First-principles data

hexagonal Sc3CoAl3SiGe (P-6); DFT (r2SCAN); volume 16.6 Å³ per atom